rev-vdW-DF2 predicts that Y3Zn2In (space group #123) (remark: doubtful: it includes the strain energy of another functional's geometry) has a formation energy per atom of -0.4 eV/atom.

vdW-DF gives GaAl3 (space group #12) a density of electronic states g(E) within roughly 0.2 eV on either side of the Fermi level of 0.421 states/eV per atom, an average vF of 12.19 10⁵ m/s, an unscreened plasma energy averaged over polarisation directions of 11.09 eV and a bulk resistivity × MFP, directional mean of 5.946 10⁻¹⁶ Ω m².

N12 predicts that AuIrO2 (space group #194) has a Debye temperature derived from elastic moduli of 271.2 K.

r²SCAN gives Ba2SiF8 (space group #12) a crystallographic density Dx of 4.149 g/cm³, a nearest-neighbor distance averaged over all atoms of 2.006 angstrom, a unit cell dimension a of 10.23 angstrom, a unit-cell parameter b of 7.689 angstrom, a unit cell dimension c of 4.900 angstrom and a lattice parameter β (conventional cell) of 109.3 degrees.

HSE12 gives Y3ZnCu2 (space group #123) a density of electronic states g(E) within roughly 0.2 eV on either side of the Fermi level of 0.444 states/eV per atom.

MS-PBEl gives Nb2TiMo (space group #35) a density of electronic states g(E) within roughly 0.2 eV on either side of the Fermi level of 1.288 states/eV per atom and an average vF of 3.412 10⁵ m/s.

r²SCAN predicts that Cu2O (space group #224) has a unit cell dimension a of 4.246 angstrom, a crystallographic density Dx of 6.208 g/cm³, a nearest-neighbor distance averaged over all atoms of 1.839 angstrom and a shortest distance between copper and a neighbouring atom of 1.839 angstrom. As measured, it has a = 4.268 Å (cuprite) and a density of 6 g/cm³ (293 to 298 K).

AM05 gives KCu2VO4 (space group #121) (remark: without LO-TO splitting) a highest Γ-point phonon frequency of 714 cm^-1.

GGA-PBEsol predicts that ZrGa2 (space group P6/mmm) (+4.5% shear strain between [0001] and [11-20]) has a density of electronic states g(E) within roughly 0.2 eV on either side of the Fermi level of 0.193 states/eV per atom, a strain energy Es of 9.728 meV/atom and a shearing stress of 3.998 GPa.

HSEsol predicts that La3Zn3Si2Ge (space group #155) has a cell volume per atom of 22 Å³ per atom.

GGA-PBEsol gives Ta4CN3 (space group #10) a room-temperature resistivity of 20 μΩ·cm.

r²SCAN gives In3Ga3As2Sb4 (space group #156) a lowest zone-center optical phonon frequency (negative if imaginary) of 26.28 cm^-1.

r²SCAN gives orthorhombic perovskite MgTiO3 a crystallographic density Dx of 4.058 g/cm³, a nearest-neighbor distance averaged over all atoms of 1.969 angstrom, a unit cell dimension a of 5.273 angstrom, a unit-cell parameter b of 7.402 angstrom, a unit cell dimension c of 5.039 angstrom and a mean Ti-site bond distance (CN = 6) of 1.956 angstrom. Experimentally, MgTiO3 (geikielite, ilmenite type, R-3) has a density of 3.896 g/cm³ (299 K, X-ray diffraction).

r²SCAN50 predicts that In2GaP2As (space group #119) (+3% biaxial (001) strain at constant perpendicular cell length) has a calculated electronic band gap of 2.9 eV.

LDA predicts that Nb2Co3Ni3 (space group #21) has a magnetization M of 0.2 μB per atom.

PBEsol+SOC predicts that CuMn2InS4 (space group #121) has a magnetization M of 0.0 μB per atom.

GGA-PBEsol predicts that CSn3 (space group #156) has a crystallographic density Dx of 6.713 g/cm³, a nearest-neighbor distance averaged over all atoms of 2.395 angstrom, a unit cell dimension a of 3.459 angstrom, a unit cell dimension c of 26.36 angstrom and a first-shell ⟨d⟩ at the Sn site of 2.681 angstrom.

rSCAN predicts that MnSn2 (space group P4/mmm) (remark: not the ground state) has a density of electronic states g(E) within roughly 0.2 eV on either side of the Fermi level of 0.502 states/eV per atom, an average vF of 7.405 10⁵ m/s, a degree of spin polarisation around EF of -17.54 % and a largest single-site spin moment (m_max) of 3.753 μ_B. Experimentally, MnSn2 (tetragonal, I4/mcm) has an ordered moment of 2.33 μB (for Mn, 4.2 K).

r²SCAN gives GaAl5PAs5 (space group #156) ((0001) in-plane biaxial strain of -2.4%) a lowest zone-center optical phonon frequency (negative if imaginary) of 44.17 cm^-1, an average ε∞ of 8.410, a zero-frequency electronic refractive index (directional average) of 2.900 and a birefringence (ne − no) of 0.088.

PBEsol+DMFT gives Ti2AuB2 (space group #65) a largest paramagnetic-state d-shell local moment at long times of 0.092 μ_B, a maximum equal-time d-shell moment of 1.591 μ_B and a quasi-particle mass in units of the bare band mass of 1.113.

HSE predicts that AgGa3As2S2 (space group #115) has a calculated electronic band gap of 1.2 eV.

MACE-MPA-0+D3(BJ) (machine-learned potential) predicts that IBrCl2 (space group P-1) (remark: doubtful: it relaxed to a cell whose proportions differ from the given one's by over 8%) has a formation energy per atom of -0.5 eV/atom.

SevenNet-0 (machine-learned potential) predicts that Pb4SiGe3 (space group #156) (-2.25% biaxial (10-10) strain at constant perpendicular cell length) has a strain energy Es of 7.705 meV/atom and a half-trace of the in-plane stress tensor (compression negative) of -1.730 GPa.

HSE gives ScPt2Cu (space group I4/mmm) a density of electronic states g(E) within roughly 0.2 eV on either side of the Fermi level of 0.267 states/eV per atom and an average vF of 7.831 10⁵ m/s.

optB86b-vdW gives MgZrAuAg (space group F-43m) a density of electronic states g(E) within roughly 0.2 eV on either side of the Fermi level of 0.466 states/eV per atom and an average vF of 4.846 10⁵ m/s.

r²SCAN gives SrAgIn (space group #44) a density of electronic states g(E) within roughly 0.4 eV on either side of the Fermi level of 0.516 states/eV per atom.

r²SCAN gives Na2LiTlI4 (space group #65) a formation energy per atom of -1.4 eV/atom.

GGA-PBEsol gives Sr2Bi2O7 (space group #74) ((010) in-plane biaxial strain of +0.5%) a calculated Eg (direct) of 0.580 eV.

rVV10 gives CsVOBr3Cl (space group #1) a calculated Eg (direct) of 0.888 eV.

r²SCAN gives Be2CdZn2S5 (space group #160) (at 8 gigapascals) a cell volume per atom of 17 Å³ per atom.

r²SCAN predicts that CaMgZn2Al (space group #119) has a density of electronic states g(E) within roughly 0.2 eV on either side of the Fermi level of 0.462 states/eV per atom.

r²SCAN gives In3P2As (space group #44) a calculated electronic band gap of 0.7 eV.